| Formula | Case | Functional | Remark | Result |
|---|---|---|---|---|
| gaseous AlH(iBu) | name: hydrido(isobutyl)aluminium | G0W0@ωB97X-D3(BJ)//ωB97X-D3(BJ) | not checked against measurements | binding energy of occupied level 13, counted from the highest, with levels of like energy grouped 21.7 eV; binding energy of occupied level 14, counted from the highest, with levels of like energy grouped 22.4 eV; binding energy of occupied level 15, counted from the highest, with levels of like energy grouped 25.3 eV |
| beta-Si₃N₄ | nitrogen monovacancy adjacent to hafnium on the silicon site, on the N site with 3 Si neighbours at a mean 1.73 Å, net spin 1 μB at charge +2 and 0 μB at charge +1 | DD-r2SCAN | one charge is never the lowest (negative U); such values missed their lab check | vertical emission energy for radiative electron capture at charge state +2 4.47 eV; E_abs for hole photoemission to the valence band from q = +2 (vertical) 2.48 eV |